| Formula | Symmetry | Functional | MLFF-relaxed volume [Å³ per atom] | ML-potential formation energy at its own relaxed geometry [eV atom⁻¹] | E_hull (ML potential only, no DFT relaxation) [meV/atom] |
|---|---|---|---|---|---|
| Bi3Ni2Se3 | P63/mmc, #194 | a learned potential, which relaxed it where DFT didn't | 22.24 | -0.174 | 120 |
| YIr3ZnSi | P-6m2, #187 | a learned potential, which relaxed it where DFT didn't | 16.27 | -0.673 | 107 |